Simulation summary

compound & case & functional & remark & result \\
\hline
Sc_Al + V_N complex at the (10-10)-plane 180° domain wall in wurtzite AlN & IDB*-type inversion domain wall (zigzag), defect in the +1 charge state at (0.333, 0.667, 0) and (0.333, 0.667, 0.5) of the non-polar reference cell, areal defect density 1/93 Å⁻², flat-wall migration & r²SCAN on r²SCAN+rVV10 geometries & not checked against measurements; uncorrected for its images' field, which can attract the wall & ΔE‡ of the domain-wall step through the defect, easier direction 2.794 eV; harder-direction activation barrier for a domain-wall step across the defect 3.311 eV; largest overall uphill energy for the domain wall to get past the defect, easier of the two directions 3.315 eV; highest overall energy barrier for domain-wall motion past the defect in the harder direction 3.580 eV \\
B in place of Al at the 180° domain wall on (10-10) in wurtzite AlN & the zigzag inversion boundary IDB*, at +4% biaxial strain across the polar axis, charge 0, one defect per 94 Å² of wall, wall moving held flat & HSE06 on r²SCAN+rVV10 geometries & not checked against measurements; the path didn't fully converge & ΔE‡ of the domain-wall step through the defect, easier direction 1.891 eV; harder-direction activation barrier for a domain-wall step across the defect 1.922 eV; largest overall uphill energy for the domain wall to get past the defect, easier of the two directions 2.036 eV; highest overall energy barrier for domain-wall motion past the defect in the harder direction 2.036 eV \\
a vacancy of O at the 180° domain wall on (010) in polar orthorhombic (Pca21) Hf0.5Zr0.5O2 & with the tetragonal pattern reversed and the polar layers in register, which is locally Pbca, cations ordered in planes that alternate along c, at +1% biaxial strain across the polar axis, charge +2, defect at (0.25, 0.25, 0.25) of the non-polar parent's cell, 4-fold O site, one defect per 53 Å² of wall, wall moving with oxygen crossing the cation plane & LDA on r²SCAN+rVV10 geometries & not checked against measurements; uncorrected for its images' field, which can attract the wall & ΔE‡ of the domain-wall step through the defect, easier direction 1.134 eV; harder-direction activation barrier for a domain-wall step across the defect 1.177 eV; largest overall uphill energy for the domain wall to get past the defect, easier of the two directions 1.141 eV; highest overall energy barrier for domain-wall motion past the defect in the harder direction 1.229 eV \\
substitutional P on the N site at the 180° domain wall lying in the (10-10) plane of wurtzite AlN & zigzag inversion domain wall IDB*, defect charge 0, one defect in every 93 Å² of wall plane, wall held planar throughout its motion & r²SCAN+rVV10 & not checked against measurements & ΔE‡ of the domain-wall step through the defect, easier direction 3.289 eV; harder-direction activation barrier for a domain-wall step across the defect 3.330 eV; largest overall uphill energy for the domain wall to get past the defect, easier of the two directions 3.432 eV; highest overall energy barrier for domain-wall motion past the defect in the harder direction 3.464 eV; ΔE‡ for motion of the undefected domain wall, same area of wall 3.109 eV \\
Ca replacing Ba at the 180° (100) DW in tetragonal-phase BaTiO$_{3}$ & epitaxially strained to SrTiO$_{3}$ (a and b fixed), charge state q = 0, defect at fractional coordinates (0, 0, 0) of the non-polar parent cell, one defect per 65 Å² of wall, planar wall motion & HSE06 on r²SCAN+rVV10 geometries & not checked against measurements; the defect partly reverses its neighbours; may not be converged with the cell's length & ΔE‡ of the domain-wall step through the defect, easier direction 0.340 eV; harder-direction activation barrier for a domain-wall step across the defect 0.524 eV; largest overall uphill energy for the domain wall to get past the defect, easier of the two directions 0.524 eV; highest overall energy barrier for domain-wall motion past the defect in the harder direction 0.524 eV \\
Sr substituting for Hf paired with an O vacancy at the 180° domain wall on (010) in polar orthorhombic (Pca2₁) HfO$_{2}$ & wall without tetragonal-mode reversal or polar-layer shift, moving with O kept inside its metal tetrahedron, one q = 0 complex per 53 Å² of wall, located at (0, 0, 0) and (0.25, -0.25, 0.25) in the non-polar parent cell, 3-fold O site & r²SCAN on r²SCAN+rVV10 geometries & not checked against measurements; the defect partly reverses its neighbours; the defect changes its form as the wall passes; a layer can be half reversed, so the wall's places are only nominal; an upper bound & ΔE‡ of the domain-wall step through the defect, easier direction 0.053 eV; harder-direction activation barrier for a domain-wall step across the defect 1.768 eV; largest overall uphill energy for the domain wall to get past the defect, easier of the two directions 0.935 eV; highest overall energy barrier for domain-wall motion past the defect in the harder direction 1.915 eV \\
substitutional Sr on the Zn site at the 180° domain wall lying in the (21-30) plane of wurtzite ZnO & IDB* wall with one kink per 2.5 unit cells, moving by kink propagation, q = 0, wall area per defect 89 Å² & LDA on r²SCAN+rVV10 geometries & not checked against measurements & ΔE‡ of the domain-wall step through the defect, easier direction 0.409 eV; harder-direction activation barrier for a domain-wall step across the defect 0.419 eV; largest overall uphill energy for the domain wall to get past the defect, easier of the two directions 0.725 eV; highest overall energy barrier for domain-wall motion past the defect in the harder direction 0.748 eV; ΔE‡ for motion of the undefected domain wall, same area of wall 0.524 eV \\
N dopant on the O site at the 180° (010) domain wall in orthorhombic Pca2_1 HfO$_{2}$ & tetragonal order reversed and polar layers in registry across the DW (local Pbca structure), defect charge -1, site (0.25, 0.75, 0.25) of the nonpolar reference cell, O site coordination 3, 1 defect/53 Å² of DW, DW propagation by O displacement across the cation plane & r²SCAN on r²SCAN+rVV10 geometries & not checked against measurements; uncorrected for its images' field, which can attract the wall & ΔE‡ of the domain-wall step through the defect, easier direction 0.855 eV; harder-direction activation barrier for a domain-wall step across the defect 0.908 eV; largest overall uphill energy for the domain wall to get past the defect, easier of the two directions 0.912 eV; highest overall energy barrier for domain-wall motion past the defect in the harder direction 0.949 eV \\
substitutional Zn on the Al site at the 180° domain wall lying in the (10-10) plane of wurtzite AlN & zigzag inversion domain wall IDB*, defect charge -1, one defect in every 93 Å² of wall plane, wall held planar throughout its motion & PBEsol on r²SCAN+rVV10 geometries & not checked against measurements; uncorrected for its images' field, which can attract the wall & ΔE‡ of the domain-wall step through the defect, easier direction 2.783 eV; harder-direction activation barrier for a domain-wall step across the defect 3.001 eV; largest overall uphill energy for the domain wall to get past the defect, easier of the two directions 3.001 eV; highest overall energy barrier for domain-wall motion past the defect in the harder direction 3.014 eV \\
N replacing O at the 180° (100) DW in tetragonal-phase PbTiO$_{3}$ & epitaxially strained to SrTiO$_{3}$ (a and b fixed), charge state q = -1, defect at fractional coordinates (0, 0.5, 0.5) of the non-polar parent cell, one defect per 65 Å² of wall, planar wall motion & LDA on r²SCAN+rVV10 geometries & not checked against measurements; uncorrected for its images' field, which can attract the wall; may not be converged with the cell's length & ΔE‡ of the domain-wall step through the defect, easier direction 0.314 eV; harder-direction activation barrier for a domain-wall step across the defect 0.352 eV; largest overall uphill energy for the domain wall to get past the defect, easier of the two directions 0.408 eV; highest overall energy barrier for domain-wall motion past the defect in the harder direction 0.409 eV \\
Mg in place of Al at the 180° domain wall on (10-10) in wurtzite AlN & the zigzag inversion boundary IDB*, charge -1, one defect per 185 Å² of wall, wall moving held flat & r²SCAN on r²SCAN+rVV10 geometries & not checked against measurements; uncorrected for its images' field, which can attract the wall & ΔE‡ of the domain-wall step through the defect, easier direction 5.668 eV; harder-direction activation barrier for a domain-wall step across the defect 5.867 eV; largest overall uphill energy for the domain wall to get past the defect, easier of the two directions 6.095 eV; highest overall energy barrier for domain-wall motion past the defect in the harder direction 6.095 eV \\
vacancy on the O sublattice at the 180° ferroelectric domain wall on (010) in polar orthorhombic (Pca2₁) HfO$_{2}$ & tetragonal order reversed and polar layers in registry across the DW (local Pbca structure), defect charge 0, site (0.25, 0.25, 0.25) of the nonpolar reference cell, O site coordination 4, 1 defect/53 Å² of DW, DW propagation by O displacement across the cation plane & PBEsol on r²SCAN+rVV10 geometries & not checked against measurements & ΔE‡ of the domain-wall step through the defect, easier direction 0.834 eV; harder-direction activation barrier for a domain-wall step across the defect 0.844 eV; largest overall uphill energy for the domain wall to get past the defect, easier of the two directions 0.834 eV; highest overall energy barrier for domain-wall motion past the defect in the harder direction 0.844 eV; ΔE‡ for motion of the undefected domain wall, same area of wall 0.806 eV \\
Si substituting for Al paired with C substituting for N at the 180° domain wall on (10-10) in wurtzite AlN & IDB*-type inversion domain wall (zigzag), defect in the 0 charge state at (0.333, 0.667, 0) and (0.333, 0.667, -0.5) of the non-polar reference cell, areal defect density 1/93 Å⁻², flat-wall migration & LDA on r²SCAN+rVV10 geometries & not checked against measurements & ΔE‡ of the domain-wall step through the defect, easier direction 2.271 eV; harder-direction activation barrier for a domain-wall step across the defect 3.270 eV; largest overall uphill energy for the domain wall to get past the defect, easier of the two directions 3.162 eV; highest overall energy barrier for domain-wall motion past the defect in the harder direction 3.813 eV; ΔE‡ for motion of the undefected domain wall, same area of wall 2.976 eV \\
substitutional Si on the Al site at the 180° domain wall lying in the (21-30) plane of wurtzite AlN & IDB* wall with one kink per 2.5 unit cells, moving by kink propagation, q = +1, wall area per defect 82 Å² & r²SCAN on r²SCAN+rVV10 geometries & not checked against measurements; uncorrected for its images' field, which can attract the wall & ΔE‡ of the domain-wall step through the defect, easier direction 1.615 eV; harder-direction activation barrier for a domain-wall step across the defect 1.615 eV; largest overall uphill energy for the domain wall to get past the defect, easier of the two directions 1.615 eV; highest overall energy barrier for domain-wall motion past the defect in the harder direction 1.673 eV \\
Y substituting for Zr paired with an O vacancy at the 180° domain wall on (010) in polar orthorhombic (Pca2₁) ZrO$_{2}$ & with tetragonal displacements inverted across the wall and no slip of the polar layers, giving local Pbca order, defect associate of charge +1 occupying (0, 0, 0) and (0.25, -0.25, 0.25) in reduced coordinates of the nonpolar parent, 3-fold oxygen site, 54 Å² of wall per associate, wall motion taking oxygen across the cation plane & r²SCAN+rVV10 & not checked against measurements; the defect's form is only metastable; uncorrected for its images' field, which can attract the wall & ΔE‡ of the domain-wall step through the defect, easier direction 0.819 eV; harder-direction activation barrier for a domain-wall step across the defect 0.901 eV; largest overall uphill energy for the domain wall to get past the defect, easier of the two directions 0.882 eV; highest overall energy barrier for domain-wall motion past the defect in the harder direction 0.901 eV \\
proton attached to N at the 180° (10-10) domain boundary in wurtzite-type AlN & zigzag inversion domain wall IDB*, defect charge +1, one defect in every 93 Å² of wall plane, wall held planar throughout its motion & r²SCAN on r²SCAN+rVV10 geometries & not checked against measurements; the defect partly reverses its neighbours; uncorrected for its images' field, which can attract the wall & ΔE‡ of the domain-wall step through the defect, easier direction 2.515 eV; harder-direction activation barrier for a domain-wall step across the defect 3.261 eV; largest overall uphill energy for the domain wall to get past the defect, easier of the two directions 3.667 eV; highest overall energy barrier for domain-wall motion past the defect in the harder direction 3.708 eV \\
N in place of O at the 180° domain wall on (010) in polar orthorhombic (Pca21) Hf0.5Zr0.5O2 & with the tetragonal pattern reversed and the polar layers in register, which is locally Pbca, cations ordered in planes that alternate along c, at +1% biaxial strain across the polar axis, charge -1, defect at (0.25, 0.25, 0.25) of the non-polar parent's cell, 4-fold O site, one defect per 53 Å² of wall, wall moving with oxygen crossing the cation plane & LDA on r²SCAN+rVV10 geometries & not checked against measurements; uncorrected for its images' field, which can attract the wall & ΔE‡ of the domain-wall step through the defect, easier direction 0.801 eV; harder-direction activation barrier for a domain-wall step across the defect 0.805 eV; largest overall uphill energy for the domain wall to get past the defect, easier of the two directions 0.862 eV; highest overall energy barrier for domain-wall motion past the defect in the harder direction 0.875 eV \\
La substituting for Zr paired with an O vacancy at the 180° domain wall on (010) in polar orthorhombic (Pca2₁) ZrO$_{2}$ & with tetragonal displacements inverted across the wall and no slip of the polar layers, giving local Pbca order, defect associate of charge +1 occupying (0, 0, 0) and (-0.25, -0.25, -0.25) in reduced coordinates of the nonpolar parent, 3-fold oxygen site, 54 Å² of wall per associate, wall motion taking oxygen across the cation plane & r²SCAN on r²SCAN+rVV10 geometries & not checked against measurements; the defect changes its form as the wall passes; a layer can be half reversed, so the wall's places are only nominal; uncorrected for its images' field, which can attract the wall & ΔE‡ of the domain-wall step through the defect, easier direction 0.677 eV; harder-direction activation barrier for a domain-wall step across the defect 1.848 eV; largest overall uphill energy for the domain wall to get past the defect, easier of the two directions 0.807 eV; highest overall energy barrier for domain-wall motion past the defect in the harder direction 1.929 eV \\
substitutional Zr on the Al site at the 180° domain wall lying in the (10-10) plane of wurtzite AlN & zigzag inversion domain wall IDB*, defect charge +1, one defect in every 185 Å² of wall plane, wall held planar throughout its motion & r²SCAN on r²SCAN+rVV10 geometries & not checked against measurements; uncorrected for its images' field, which can attract the wall & ΔE‡ of the domain-wall step through the defect, easier direction 5.474 eV; harder-direction activation barrier for a domain-wall step across the defect 5.493 eV; largest overall uphill energy for the domain wall to get past the defect, easier of the two directions 6.047 eV; highest overall energy barrier for domain-wall motion past the defect in the harder direction 6.047 eV \\
Ta_Nb point defect in R3c LiNbO$_{3}$, located at the 180° domain wall with wall plane (11-20) & Y-type domain wall, defect charge 0, position (0, 0, 0) referred to the paraelectric parent's rhombohedral cell, one defect per 82 Å² in the wall plane & LDA on r²SCAN+rVV10 geometries & not checked against measurements & ΔE‡ of the domain-wall step through the defect, easier direction 0.128 eV; harder-direction activation barrier for a domain-wall step across the defect 0.129 eV; largest overall uphill energy for the domain wall to get past the defect, easier of the two directions 0.166 eV; highest overall energy barrier for domain-wall motion past the defect in the harder direction 0.167 eV; ΔE‡ for motion of the undefected domain wall, same area of wall 0.141 eV \\
Al substituting for Hf paired with an O vacancy at the 180° domain wall on (010) in polar orthorhombic (Pca2₁) HfO$_{2}$ & with the tetragonal pattern reversed and the polar layers in register, which is locally Pbca, charge +1, defect at (0, 0, 0) and (0.25, -0.25, -0.25) of the non-polar parent's cell, 3-fold O site, one defect per 53 Å² of wall, wall moving with oxygen staying in its cation tetrahedron & LDA on r²SCAN+rVV10 geometries & not checked against measurements; uncorrected for its images' field, which can attract the wall & ΔE‡ of the domain-wall step through the defect, easier direction 0.940 eV; harder-direction activation barrier for a domain-wall step across the defect 1.090 eV; largest overall uphill energy for the domain wall to get past the defect, easier of the two directions 1.984 eV; highest overall energy barrier for domain-wall motion past the defect in the harder direction 2.249 eV \\
Gd dopant on the Hf site at the 180° (010) domain wall in orthorhombic Pca2_1 HfO$_{2}$ & wall without tetragonal-mode reversal or polar-layer shift, moving with O kept inside its cation tetrahedron, one q = -1 defect per 53 Å² of wall, located at (0, 0, 0) in the non-polar parent cell & PBEsol on r²SCAN+rVV10 geometries & not checked against measurements; uncorrected for its images' field, which can attract the wall & ΔE‡ of the domain-wall step through the defect, easier direction 0.024 eV; harder-direction activation barrier for a domain-wall step across the defect 0.253 eV; largest overall uphill energy for the domain wall to get past the defect, easier of the two directions 0.416 eV; highest overall energy barrier for domain-wall motion past the defect in the harder direction 0.471 eV \\
(11-20) 180° domain wall decorated with a nitrogen vacancy in wurtzite AlN & armchair inversion domain boundary, defect charge state +3, one defect per 107 Å² of wall area, wall kept planar as it moves & r²SCAN on r²SCAN+rVV10 geometries & not checked against measurements; uncorrected for its images' field, which can attract the wall & ΔE‡ of the domain-wall step through the defect, easier direction 1.662 eV; harder-direction activation barrier for a domain-wall step across the defect 1.662 eV; largest overall uphill energy for the domain wall to get past the defect, easier of the two directions 2.465 eV; highest overall energy barrier for domain-wall motion past the defect in the harder direction 2.672 eV \\
substitutional Y on the Al site at the 180° domain wall lying in the (21-30) plane of wurtzite AlN & kinked IDB* (one kink per 2½ cells) advancing by kink motion, +2% biaxial strain in the plane normal to the polar axis, defect charge 0, wall area per defect 82 Å² & r²SCAN on r²SCAN+rVV10 geometries & not checked against measurements & ΔE‡ of the domain-wall step through the defect, easier direction 0.645 eV; harder-direction activation barrier for a domain-wall step across the defect 0.668 eV; largest overall uphill energy for the domain wall to get past the defect, easier of the two directions 0.995 eV; highest overall energy barrier for domain-wall motion past the defect in the harder direction 1.055 eV; ΔE‡ for motion of the undefected domain wall, same area of wall 0.843 eV \\
Mg substituting for Al paired with O substituting for N at the 180° domain wall on (10-10) in wurtzite AlN & IDB*-type inversion domain wall (zigzag), defect in the 0 charge state at (0.333, 0.667, 0) and (0.333, 0.667, -0.5) of the non-polar reference cell, areal defect density 1/93 Å⁻², flat-wall migration & LDA on r²SCAN+rVV10 geometries & not checked against measurements & ΔE‡ of the domain-wall step through the defect, easier direction 2.898 eV; harder-direction activation barrier for a domain-wall step across the defect 3.041 eV; largest overall uphill energy for the domain wall to get past the defect, easier of the two directions 3.127 eV; highest overall energy barrier for domain-wall motion past the defect in the harder direction 3.545 eV; ΔE‡ for motion of the undefected domain wall, same area of wall 2.976 eV \\
La in place of Hf at the 180° domain wall on (010) in polar orthorhombic (Pca21) HfO2 & with the tetragonal pattern reversed and the polar layers in register, which is locally Pbca, charge -1, defect at (0, 0, 0) of the non-polar parent's cell, one defect per 53 Å² of wall, wall moving with oxygen crossing the cation plane & LDA on r²SCAN+rVV10 geometries & not checked against measurements; uncorrected for its images' field, which can attract the wall & ΔE‡ of the domain-wall step through the defect, easier direction 0.782 eV; harder-direction activation barrier for a domain-wall step across the defect 0.879 eV; largest overall uphill energy for the domain wall to get past the defect, easier of the two directions 0.974 eV; highest overall energy barrier for domain-wall motion past the defect in the harder direction 1.047 eV \\
proton bound to O at the 180° domain wall on (11-20) in R3c LiTaO3 & Y-type domain wall, defect charge +1, position (0.25, 0.625, 0.875) referred to the paraelectric parent's rhombohedral cell, one defect per 81 Å² in the wall plane & r²SCAN+rVV10 & not checked against measurements; uncorrected for its images' field, which can attract the wall & ΔE‡ of the domain-wall step through the defect, easier direction 0.056 eV; harder-direction activation barrier for a domain-wall step across the defect 0.068 eV; largest overall uphill energy for the domain wall to get past the defect, easier of the two directions 0.653 eV; highest overall energy barrier for domain-wall motion past the defect in the harder direction 0.669 eV \\